Calculated properties

We ran transition-state theory on ωB97M-V//r2SCAN+rVV10 on trichloro(cyclopentadienyl)hafnium adsorbed on a full inhibitor layer of acetylacetone (enol) (bound by Hacac + NH2* → C5H7O2* + NH3; 3.4 per nm²) on a-Si$_{3}$N$_{4}$ surface bearing 4.3 NH$_{2}$ groups and 4.3 NH groups per nm² (1.16 nm² supercell, gas pressure 10 Pa) (remark: not checked against measurements; one patch of a glass that a learned potential made; the slab has a lower form; with estimated vibrations) and found that its log10(θ) at adsorption-desorption equilibrium for the intact molecule, 250 °C, reactions ignored is -5.5.

When bis(ethylcyclopentadienyl)ruthenium adsorbed on a full inhibitor layer of CF3COOH (bound by CF3COOH → C2O2F3* + ½ H2; 5.6 per nm²), less one molecule per cell, on clean TiN(100) surface (1.78 nm² supercell, gas pressure 10 Pa) is calculated with transition-state theory on rev-vdW-DF2//r2SCAN+rVV10 (remark: not checked against measurements; with estimated vibrations), the log10(θ) at adsorption-desorption equilibrium for the intact molecule, 250 °C, reactions ignored is -9.6.

When HfCl4 adsorbed on a full inhibitor layer of (dimethylamino)trimethylsilane (bound by SiMe3(NMe2) + H* → SiC3H9* + C2H7N; 2.8 per nm²) on Cu2O(100) with 5.6 bridging OH per nm² (a model of copper's native oxide) (1.43 nm² cell, gas at 10 Pa) is calculated with transition-state theory on HSE06-D3(BJ)//r2SCAN+rVV10 (remark: not checked against measurements; with estimated vibrations), the log10(θ) at adsorption-desorption equilibrium for the intact molecule, 250 °C, reactions ignored is -8.8.

We ran transition-state theory on r2SCAN+rVV10 on MoCl5 adsorbed on a full inhibitor layer of (dimethylamino)trimethylsilane (bound by SiMe3(NMe2) + H* → SiC3H9* + C2H7N; 2.8 per nm²), less one molecule per cell, on amorphous SiO2 with 4.1 OH per nm² (1.45 nm² cell, gas at 10 Pa) (remark: not checked against measurements; one patch of a glass that a learned potential made; the slab has a lower form; with estimated vibrations) and found that its log10(θ) at adsorption-desorption equilibrium for the intact molecule, 400 °C, reactions ignored is -8.6.

When MoCl5 adsorbed on a full inhibitor layer of 3-hexyne (bound by hexyne + H* → C6H11*; 2.7 per nm²) on a-TiO$_{2}$ with an OH site density of 4.1 sites/nm² (1.46 nm² supercell, gas pressure 10 Pa) is calculated with transition-state theory on rev-vdW-DF2//r2SCAN+rVV10 (remark: not checked against measurements; one patch of a glass that a learned potential made; with estimated vibrations), the log10(θ) at adsorption-desorption equilibrium for the intact molecule, 400 °C, reactions ignored is -10.2.

We ran transition-state theory on r2SCAN+rVV10 on HfCl4 adsorbed on a full inhibitor layer of HCOOH (bound by HCOOH + OH* → CHO2* + H2O; 6.7 per nm²), less one molecule per cell, on a-HfO$_{2}$ with an OH site density of 6.7 sites/nm² (1.19 nm² supercell, gas pressure 10 Pa) (remark: not checked against measurements; one patch of a glass that a learned potential made; with estimated vibrations) and found that its log10(θ) at adsorption-desorption equilibrium for the intact molecule, 250 °C, reactions ignored is -1.5.

We ran transition-state theory on rev-vdW-DF2//r2SCAN+rVV10 on MoO2Cl2 adsorbed on a full inhibitor layer of bis(dimethylamino)dimethylsilane (bound by SiMe2(NMe2)2 → SiC6H17N2* + ½ H2; 1.9 per nm²), less one molecule per cell, on bare Ru(0001) (1.57 nm² cell, gas at 10 Pa) (remark: not checked against measurements; with estimated vibrations) and found that its log10(θ) at adsorption-desorption equilibrium for the intact molecule, 400 °C, reactions ignored is 0.0.

When tetrakis(ethylmethylamido)hafnium adsorbed on a full inhibitor layer of 3-hexyne (bound by hexyne → C6H9* + ½ H2; 2.7 per nm²), less one molecule per cell, on Cu(111) (clean surface) (1.48 nm² supercell, gas pressure 10 Pa) is calculated with transition-state theory on optB88-vdW//r2SCAN+rVV10 (remark: not checked against measurements; with estimated vibrations), the log10(θ) at adsorption-desorption equilibrium for the intact molecule, 250 °C, reactions ignored is -4.8.

We ran transition-state theory on r2SCAN+rVV10 on MoCl5 adsorbed on a full inhibitor layer of butyl(dimethylamino)dimethylsilane (bound by SiMe2(nBu)(NMe2) → SiC8H20N* + ½ H2; 2.0 per nm²), less one molecule per cell, on Mo(110) (clean surface) (1.54 nm² supercell, gas pressure 10 Pa) (remark: not checked against measurements; with estimated vibrations) and found that its log10(θ) at adsorption-desorption equilibrium for the intact molecule, 400 °C, reactions ignored is 0.0.

When WCl5 adsorbed on a full inhibitor layer of bis(dimethylamino)dimethylsilane (bound by SiMe2(NMe2)2 → SiC4H12N* + C2H6N*; 1.3 per nm²) on W(110) (clean surface) (1.48 nm² supercell, gas pressure 10 Pa) is calculated with transition-state theory on optB88-vdW//r2SCAN+rVV10 (remark: not checked against measurements; it binds more strongly between the inhibitors; the adsorbed precursor is ionized, so this holds only at about one per cell; with estimated vibrations), the log10(θ) at adsorption-desorption equilibrium for the intact molecule, 400 °C, reactions ignored is -3.6.

We ran transition-state theory on HSE06-D3(BJ)//r2SCAN+rVV10 on H2 adsorbed on a full inhibitor layer of pivalic acid (bound by tBuCOOH + OH* → C5H9O2* + H2O; 3.6 per nm²) on a-Al$_{2}$O$_{3}$ with an OH site density of 7.2 sites/nm² (1.11 nm² supercell, gas pressure 10 Pa) (remark: r2SCAN+rVV10 missed its lab check on layers' densities and losses; one patch of a glass that a learned potential made; the slab has a lower form) and found that its log10(θ) at adsorption-desorption equilibrium for the intact molecule, 250 °C, reactions ignored is -7.0.

We ran transition-state theory on optB88-vdW//r2SCAN+rVV10 on HfCl4 adsorbed on a full inhibitor layer of trimethoxy(propyl)silane (bound by Si(nPr)(OMe)3 + H* → SiC5H13O2* + CH4O; 1.6 per nm²), less one molecule per cell, on a-Ta$_{2}$O$_{5}$ with an OH site density of 4.7 sites/nm² (1.27 nm² supercell, gas pressure 10 Pa) (remark: not checked against measurements; one patch of a glass that a learned potential made; the slab has a lower form; with estimated vibrations) and found that its log10(θ) at adsorption-desorption equilibrium for the intact molecule, 250 °C, reactions ignored is 0.0.